orthorhombic MgGeN2 (Pna21) by GLLB-SC -> electron band mass 0.28 m₀
sodium lanthanum titanate (NaLaTi$_2$O$_6$) (Amm2, No. 38), biaxially strained by +1.2% in the (010) plane by DFT (PBEsol) (remark: doubtful) -> electron band mass 0.61 m₀
TiSi$_2$O$_6$ (C222, No. 21), in the SnSi$_2$O$_6$ lattice by DFT (PBEsol) -> electron band mass 2.84 m₀
MgZn$_3$O$_4$ (P3m1, No. 156), biaxially strained by -1% in the (0001) plane by DFT-LDA -> electron band mass 0.20 m₀
Ge$_3$Si$_3$N$_8$ (C2, No. 5), ε$_{biax}$ = -3% in the (100) plane, all other strains zero by DFT (PBE) -> electron band mass 0.68 m₀
Be$_4$I$_5$Br$_3$ (P1, No. 1), at 1 GPa by PBE+D3(BJ) (remark: doubtful) -> electron band mass 0.49 m₀
MgCd2ZnTe4 (Cm), -0.5% uniaxial strain along [001] by DFT-LDA -> electron band mass 0.08 m₀
TiHf$_2$SiO$_8$ (Pm, No. 6) by DFT (PBEsol) (remark: doubtful) -> electron band mass 1.42 m₀
bismuth titanate (Bi$_4$Ti$_3$O$_{12}$) (C2/m, No. 12) by DFT (PBE) -> electron band mass 0.63 m₀
ScAlN2 (P4/mmm), +1.6% biaxial strain in the (110) plane, other dimensions held by DFT-LDA -> electron band mass 0.19 m₀
GaAlP$_2$ (P3m1, No. 156), -0.5% [0001] uniaxial strain by r2SCAN meta-GGA -> electron band mass 0.29 m₀
BaPbZr2O6 (P4/mmm), -1.5% uniaxial strain along [110] by revPBE (remark: doubtful) -> electron band mass 0.52 m₀
GeZrSi2O8 (Amm2), at 1.5 GPa by DFT (PBE) -> electron band mass 0.37 m₀
Cs2SnF6 (Fm-3m) by r2SCAN+D3(BJ) -> electron band mass 0.67 m₀
Ba2CaHf3O9 (P-3m1) by DFT (PBEsol) -> electron band mass 0.47 m₀
BaSnZr$_2$O$_6$ (Amm2, No. 38) by DFT (PBE) -> electron band mass 0.71 m₀
MgCd$_4$ZnS$_6$ (P3m1, No. 156), ε$_{biax}$ = +2.4% in the (10$\bar{1}$0) plane, all other strains zero by GLLB-SC -> electron band mass 0.20 m₀
silica (SiO$_2$) (I4/mcm, No. 140) by rev-vdW-DF2 -> electron band mass 0.46 m₀ [experiment: SiO2 (amorphous): electron mass = 0.5 m_e (film, tunnelling effective mass, thermally grown thin oxide, Fowler-Nordheim tunnelling)]
SnHfSi$_2$O$_8$ (Cmmm, No. 65) by DFT (PBEsol) -> electron band mass 0.36 m₀
BaAl$_2$TiO$_6$ (R32, No. 155) by DFT (PBEsol) -> electron band mass 1.02 m₀
MgZnSe2 (P3m1) by revPBE -> electron band mass 0.14 m₀
βII-lithium orthovanadate, at 3 GPa by DFT (PBEsol) (remark: doubtful) -> electron band mass 7.31 m₀
zirconium tetrachloride (ZrCl$_4$) (P2/c, No. 13), at 2 GPa by r2SCAN+D3(BJ) -> electron band mass 2.26 m₀
InGa$_3$O$_6$ (Cm, No. 8) by DFT (PBEsol) -> electron band mass 0.17 m₀